Calculations on Pu₂MgBr₆ (C2/m, #12) with r²SCAN+rVV10 yield a net magnetic moment of 1.33 μB/atom.
With DFT-r2SCAN, we obtain for Au₄CuNi (C2/m, #12) a net magnetic moment of 0.10 μB/atom.
With r²SCAN+rVV10, we obtain for AmK₃As₂S₈ (C2/c, #15) a net magnetic moment of 0.43 μB/atom.
Calculations on TiTaCr (Imma) with DFT-r2SCAN yield a net magnetic moment of 0.00 μB/atom.
Calculations on Ru₅CrZr₆ (Immm, #71) with DFT-r2SCAN yield a net magnetic moment of 0.16 μB/atom.
Calculations on YbB₂C (P4₂/mbc, #135) with DFT-r2SCAN yield a net magnetic moment of 0.00 μB/atom.
Calculations on InHgLi₂F₈ (I-4m2, #119) with DFT-r2SCAN yield a net magnetic moment of 0.00 μB/atom.
Calculations on Ir₅Ce₂B₂ (R-3m, #166) with DFT-r2SCAN yield a net magnetic moment of 0.10 μB/atom.